At the DFT (PBEsol) level, ordered PbHf₀.₅Ti₀.₅O₃ in #99 shows an average volume per atom of 13 Å³ per atom.